{"formula": "originally bare AlN(10-10) in which 2.2 N per nm² were replaced by 3 Br apiece", "case": "lateral cell area of 0.93 nm²", "xc": "HSE06//r²SCAN+rVV10", "shift of the vacuum level from the unmodified surface (against the potential deep in the slab) [eV]": 1.51}
{"formula": "hydroxylated monoclinic ZrO2(-111), with 4.5 bridging OH per nm², after adsorbing 0.8 HF per nm²", "case": "1.33 nm² cell", "xc": "RPBE//r²SCAN+rVV10", "remark": "a rebuilt layer, which a real surface needn't reach", "shift of the vacuum level from the unmodified surface (against the potential deep in the slab) [eV]": 0.10}
{"formula": "Si(111) with top-site H termination (one H per top Si atom) and 0.9 F per nm² substituted for H", "case": "lateral cell area of 1.15 nm²", "xc": "rev-vdW-DF2//r²SCAN+rVV10", "remark": "r2SCAN+rVV10 missed its lab check on level shifts", "shift of the vacuum level from the unmodified surface (against the potential deep in the slab) [eV]": 0.20}
{"formula": "anatase-phase TiO₂(101) slab, bare at the start, after O → 2 F replacement at 1.7 O sites per nm²", "case": "lateral cell area of 1.16 nm²", "xc": "HSE06//r²SCAN+rVV10", "shift of the vacuum level from the unmodified surface (against the potential deep in the slab) [eV]": 0.79}
{"formula": "β-Si3N4(0001) with 6.0 NH2 and 6.0 NH per nm², after adsorbing 2.7 HCl per nm²", "case": "1.50 nm² cell", "xc": "HSE06//r²SCAN+rVV10", "shift of the vacuum level from the unmodified surface (against the potential deep in the slab) [eV]": 1.33}
{"formula": "α-cristobalite SiO₂(101) surface carrying 4.9 fluorine atoms per nm² on which 3.7 oxygen atoms per nm² have then been exchanged for 2 F apiece", "case": "lateral cell area of 1.63 nm²", "xc": "HSE06//r²SCAN+rVV10", "shift of the vacuum level from the unmodified surface (against the potential deep in the slab) [eV]": 0.13}
{"formula": "hydroxylated wurtzite ZnO(0001) with 5.6 nm⁻² bridging OH, dosed to an adsorbed HCl coverage of 0.9 nm⁻²", "case": "lateral cell area of 1.08 nm²", "xc": "RPBE//r²SCAN+rVV10", "remark": "a rebuilt layer, which a real surface needn't reach; the polar slab has an unscreened field", "shift of the vacuum level from the unmodified surface (against the potential deep in the slab) [eV]": 1.25}
{"formula": "initially bare α-Al2O3(0001), after replacing 0.7 O per nm² by 2 Cl each", "case": "1.37 nm² cell", "xc": "HSE06//r²SCAN+rVV10", "shift of the vacuum level from the unmodified surface (against the potential deep in the slab) [eV]": 1.28}